| compound | space group | method | calculated bandgap [eV] |
|---|---|---|---|
| ScCuSi | P-62m, #189 | r2SCAN | 0.00 |
| Na3NbO4 | I-43m, #217 | HSE06 | 5.75 |